First-principles data

formula & space group & system & theory & remark & result \\
\hline
Np2KTe6 & Immm, No. 71 & +2% biaxial strain in the (001) plane & DFT-HSE06 & doubtful: the k-points may have missed a band edge, or a crossing of bands & spin polarisation near the Fermi level 71.97 %; largest spin moment on one atom 3.593 μB \\
GaZnCo2Pt2Hf2 & P-4m2, No. 115 & +0.75% uniaxial strain along [110] & DFT-r2SCAN & - & net moment 0.38 μB/atom \\
TiNbCo5Pt & Pmm2 & - & MS1 & doubtful: it includes the strain energy of another functional's geometry & energy of formation -0.37 eV/atom \\
Na4Si3Ge & Pmm2 & +0.5% biaxial strain in the (010) plane & DFT-PBEsol & - & density of states within about 0.2 eV of the Fermi level 0.268 states/eV per atom; energy relative to the unstrained cell 0.336 meV/atom; mean in-plane stress, positive in tension 0.410 GPa \\